First-principles data

Within hybrid DFT (HSE06), orthorhombic PrHf2F11 (Ibam) (remark: 4f levels left out) is found to have a computed lowest direct bandgap of 9.00 eV.

Within hybrid DFT (HSE06), K4MgP14 (P-1) is found to have a computed lowest direct bandgap of 2.84 eV.

orthorhombic zinc germanium dinitride (Pna21) was studied in hybrid DFT (HSE06), where its computed lowest direct bandgap equals 3.25 eV. Measurements on ZnGeN2 (Pna21) find a band gap of 3.4 eV (direct).

orthorhombic cesium strontium iodide (Cmcm) was studied in hybrid DFT (HSE06), where its computed lowest direct bandgap equals 4.91 eV.